Calculated properties

Cu₇Si₂ (space group P-3m1), (10-10) slab by DFT-r2SCAN (remark: on the Cu2Si side of (10−10), nearest to Si) -> r²SCAN barrier height ΔE‡ for dissociating adsorbed H₂O 0.82 eV, energy barrier for dissociating gaseous H₂O on the surface (r²SCAN) 0.45 eV, E_TS for H₂O dissociation in r2SCAN 0.452 eV
Ga₃TeS₃ (space group I-43m), (100) slab by DFT-r2SCAN (remark: on the GaS2 side of (100), O next to Ga, H to S) -> r²SCAN barrier height ΔE‡ for dissociating adsorbed H₂O 0.88 eV, energy barrier for dissociating gaseous H₂O on the surface (r²SCAN) 0.14 eV, r2SCAN energy of H₂O fragments coadsorbed on neighboring sites -0.47 eV, E_TS for H₂O dissociation in r2SCAN 0.143 eV
TbPt2In (space group P63/mmc), (10-12) surface by DFT-r2SCAN (remark: on (10−12), O next to Tb, H to Pt and Tb) -> r²SCAN barrier height ΔE‡ for dissociating adsorbed H₂O 0.26 eV, E_TS for H₂O dissociation in r2SCAN -0.763 eV
HfZr₄TiSi₄ (space group P4/m), (121) slab by DFT-r2SCAN (remark: on (121), O next to Hf and Zr, H to Si and Zr) -> r²SCAN barrier height ΔE‡ for dissociating adsorbed H₂O 0.17 eV, E_TS for H₂O dissociation in r2SCAN -1.21 eV
Nb2C (space group P-3m1), (0001) surface by DFT-r2SCAN (remark: on (0001), nearest to Nb) -> r²SCAN barrier height ΔE‡ for dissociating adsorbed H₂O 0.23 eV, E_TS for H₂O dissociation in r2SCAN -0.516 eV
GaSn₂Bi (space group I-42d), (001) slab by DFT-r2SCAN (remark: on the GaBi side of (001), O next to Ga, H to Ga and Sn) -> r²SCAN barrier height ΔE‡ for dissociating adsorbed H₂O 1.08 eV, energy barrier for dissociating gaseous H₂O on the surface (r²SCAN) 0.67 eV, r2SCAN energy of H₂O fragments coadsorbed on neighboring sites -0.23 eV, E_TS for H₂O dissociation in r2SCAN 0.666 eV
BaInBi (space group Pnma), (101) slab by DFT-r2SCAN (remark: on (101), O next to Ba, H to Ba and In) -> r²SCAN barrier height ΔE‡ for dissociating adsorbed H₂O 0.35 eV, E_TS for H₂O dissociation in r2SCAN -0.408 eV
ZrTi5C6 (space group C2/m), (131) surface by DFT-r2SCAN (remark: on (131), O next to Zr, H to C and Zr) -> r²SCAN barrier height ΔE‡ for dissociating adsorbed H₂O 0.40 eV, E_TS for H₂O dissociation in r2SCAN -0.346 eV
Ti₃TlN (space group Pm-3m), (100) slab by DFT-r2SCAN (remark: on the Ti2N side of (100), nearest to Ti) -> r²SCAN barrier height ΔE‡ for dissociating adsorbed H₂O 0.26 eV, E_TS for H₂O dissociation in r2SCAN -0.463 eV
Nb₅C₂ (space group C2/c), (001) slab by DFT-r2SCAN (remark: on (001), O next to Nb, H to C and Nb) -> r²SCAN barrier height ΔE‡ for dissociating adsorbed H₂O 0.08 eV, E_TS for H₂O dissociation in r2SCAN -0.95 eV
V3PdCu (space group I4mm), (001) surface by DFT-r2SCAN (remark: on the Cu side of (001), O next to Cu, H to Cu and V) -> r²SCAN barrier height ΔE‡ for dissociating adsorbed H₂O 0.69 eV, energy barrier for dissociating gaseous H₂O on the surface (r²SCAN) 0.22 eV, E_TS for H₂O dissociation in r2SCAN 0.217 eV
Mn₄N₃ (space group I4/mmm), (100) slab by DFT-r2SCAN (remark: on (100), O next to Mn, H to Mn and N) -> r²SCAN barrier height ΔE‡ for dissociating adsorbed H₂O 0.55 eV, energy barrier for dissociating gaseous H₂O on the surface (r²SCAN) 0.12 eV, E_TS for H₂O dissociation in r2SCAN 0.123 eV
Zr₅N₂ (space group C2/c), (112) slab by DFT-r2SCAN (remark: on (112), nearest to Zr) -> r²SCAN barrier height ΔE‡ for dissociating adsorbed H₂O 0.11 eV, E_TS for H₂O dissociation in r2SCAN -0.992 eV
Bi5Se5S2 (space group C2/m), (001) surface by DFT-r2SCAN (remark: on the S side of (001), O next to Bi, H to S) -> r²SCAN barrier height ΔE‡ for dissociating adsorbed H₂O 0.69 eV, energy barrier for dissociating gaseous H₂O on the surface (r²SCAN) 0.30 eV, r2SCAN energy of H₂O fragments coadsorbed on neighboring sites 0.12 eV, E_TS for H₂O dissociation in r2SCAN 0.303 eV
Ti₂P (space group P-62m), (11-21) slab by DFT-r2SCAN (remark: on the second side of (11−21), next to Ti) -> r²SCAN barrier height ΔE‡ for dissociating adsorbed H₂O 0.12 eV, r2SCAN energy of H₂O fragments coadsorbed on neighboring sites -3.93 eV, E_TS for H₂O dissociation in r2SCAN -1.293 eV
CrAs (space group P63/mmc), (10-10) surface by DFT-r2SCAN (remark: on (10−10), O next to Cr, H to As and Cr) -> r²SCAN barrier height ΔE‡ for dissociating adsorbed H₂O 0.48 eV